Calculated properties

* Mg₃NTe₂ (I4/mmm): r2SCAN+rVV10 E_f -0.72 eV/atom
* Na2NbSe3 (P63/mcm), double counting: following, kelvin: 600: r2SCAN+DMFT at 600 K relative DMFT spectral weight of the magnetic ions at the poorer gap edge (taken as 0 for no gap or a gap set by a wide band) 0.00 %
* Ti2RuO5 (Pmmm): r2SCAN+U E_f -2.44 eV/atom
* Y₂MgS₄ (Cmmm): r2SCAN+rVV10 theoretical smallest direct gap 0.74 eV
* Ti₃Mn₃GaSi₂ (P6̄2m): DFT-PBEsol average volume per atom 13.0 Å³ per atom
* URuIr₂ (P4/mmm): DFT-r2SCAN density 18.73 g cm⁻³, energy above the lowest-energy combination of other phases -24 meV/atom, energy of cohesion 7.13 eV/atom, D(EF) 0.55 per eV per atom
* HfTi₂O₅ (Cmcm): DFT-HSE06 theoretical electronic band gap 2.21 eV
* V₃(PO₄)₂ (Cmce): DFT-HSE06 theoretical smallest direct gap 3.59 eV, density 4.25 g cm⁻³, energy above the lowest-energy combination of other phases 44 meV/atom
* V₃Mn₃RuGa (R3̄m), (112̄0)-oriented surface: DFT-r2SCAN E_surf 2.02 J m⁻²
* NbPt₃Si (P4/nmm): DFT-r2SCAN net spin moment 0.00 μB/atom
* NiPt (R3̄m): DFT-r2SCAN average volume per atom 13.4 Å³ per atom
* MnRhGe (P63/mmc), (10-12) surface: DFT-r2SCAN E_surf 1.21 J m⁻²
* Al₂RhSe₅ (Pm): r2SCAN+rVV10 theoretical electronic band gap 0.00 eV
* NaTaWN₄ (Pnma): r2SCAN+rVV10 E_f -0.88 eV/atom
* MnInGaAlO₆ (P31m): DFT-r2SCAN magnetisation with non-collinear order allowed 0.00 T, net magnetisation per magnetic atom with non-collinear spins allowed 0.00 μ_B
* Sc₂InN₃ (I4/mmm): DFT-r2SCAN density 5.79 g cm⁻³, energy above the lowest-energy combination of other phases 66 meV/atom, energy of cohesion 5.56 eV/atom
* Cs₄TiO₄ (P4̄2₁c): r2SCAN+U E_f -2.18 eV/atom
* PrZn₃MnN₄ (P1): DFT-r2SCAN density 6.66 g cm⁻³
* SnS₃ (P2₁/m): r2SCAN+rVV10 density 3.65 g cm⁻³, energy above the lowest-energy combination of other phases 24 meV/atom, energy of cohesion 3.54 eV/atom
* YMo₂N₅ (Pbcn): DFT-r2SCAN E_f -0.71 eV/atom
* ordered Ag₃AuTe₁.₅S₀.₅ (C2): r2SCAN+rVV10 average volume per atom 22.1 Å³ per atom
* LaNbSn₂ (Pmma): DFT-r2SCAN E_f -0.54 eV/atom
* Sr9Ga20O34Cl10 (P-3): r2SCANh theoretical smallest direct gap 4.11 eV, theoretical electronic band gap Eg with SOC included 3.62 eV, density 4.69 g cm⁻³, energy above the lowest-energy combination of other phases 54 meV/atom
* Sr2YBiSe5 (P-1): DFT-r2SCAN average volume per atom 31.5 Å³ per atom